DFT results

LiNbO3-type MgSiO3 (11-20) surface, thickness t = 4.9 Å by PBE → γ_surf 1.02 J/m^2
HfTiO4 (010) surface (No. 18), thickness t = 5.1 Å by vdW-DF-cx (remark: doubtful: it includes the strain energy of another functional's geometry) → γ_surf 1.43 J/m^2